Simulation summary

a-InGaZnO (In:Ga:Zn = 1:3:2), Ga atom (bonded to 5 O; 3.28 Å from the defect) at an O vacancy with one H 2.6 Å away (charge -1; as H on metal; the missing O was bonded to 1 Ga and 3 Zn; the metals nearest to the vacant site are Ga at 1.5 Å, Zn at 1.7 Å, Zn at 1.8 Å, Zn at 3.0 Å and Ga at 3.3 Å); r2SCAN (remark: such values missed their lab check; a learned potential made the glass; metals trap two of the electrons, and in HSE06 such forms are almost never as stable as charge +1); quadrupole interaction constant C_Q of the ⁷¹Ga nucleus -10.6 MHz; quadrupolar asymmetry parameter ηQ 0.79
cubic Y2O3, substitutional aluminum impurity at the yttrium site complexed with a substitutional calcium impurity at the yttrium site, charge 0, spin 1/2, on the Y site with 6 O at a mean 2.28 Å and the Y site with 6 O at a mean 2.28 Å, about C1 symmetry, nucleus: Ca with 6 O at 2.33 to 2.55 Å, part of the defect, 2.37 Å from the atom with the most spin; HSE06 (remark: a lower, rearranged state exists; the isotropic part lacks core polarization); smallest-magnitude principal value of the ⁴³Ca hyperfine tensor 2.27 MHz; ⁴³Ca hyperfine tensor eigenvalue of intermediate absolute value 2.70 MHz; largest-magnitude principal value of the ⁴³Ca hyperfine tensor 2.79 MHz
elementary step Rh(acac)* + O* → Rh* + CH3C(O)2CHC(CH3)O* on the Rh(100) surface, acac: acetylacetonate; harmonic transition-state theory on RPBE//rev-vdW-DF2; log10(kf/s⁻¹) at 200 °C, per site at unit coverages -3.1; log10(kf/s⁻¹) at 300 °C, per site at unit coverages -0.4; log10(kf/s⁻¹) at 400 °C, per site at unit coverages 1.5; log10 kb (s⁻¹ per site, unit coverages) at 300 °C 5.9
glassy Ga2O3, Ga atom (neighbours O at 1.81, 1.90, 1.92 and 2.03 Å; nearest metal Ga at 2.84 Å; 2.18 Å from the defect) at an O vacancy with one H 2.1 Å away (charge 0; as H on metal; the missing O was bonded to 2 Ga; the metals nearest to the vacant site are Ga at 1.2 Å, Ga at 2.2 Å, Ga at 3.2 Å, Ga at 3.5 Å and Ga at 3.5 Å); LAK on r2SCAN geometries (remark: a learned potential made the glass; this form is never the stable one in HSE06); spin-up minus spin-down s-electron count in the atomic PAW sphere 0.009 electrons; on-site p spin magnetisation within the PAW radius 0.014 electrons; d spin density integrated over the atom's PAW sphere 0.008 electrons